Simulation summary

## RP-phase Sr3Ti2O7 co-doped with 1 La at the Sr site and 1 Sc at the Ti site per 2 f.u., lowest arrangement found, stress-free, space group P1, the ideal Ruddlesden-Popper cell's axes a ≤ b
DFT-PBEsol results
remark: not checked against measurements; includes local shifts around the defects
mean polar displacement of Ti along a: 0.013 Å
mean polar displacement of Ti along b: 0.046 Å
mean polar displacement of Ti along c: 0.080 Å

## HfO2 (Pca21), vacancy of Hf next to interstitial H, charge -3, C1 symmetry
PBEsol at r2SCAN's lattice results
bond length H-O (at the defect): 0.980 Å
distance H···O (to the nearest acceptor that the defect's H faces): 2.279 Å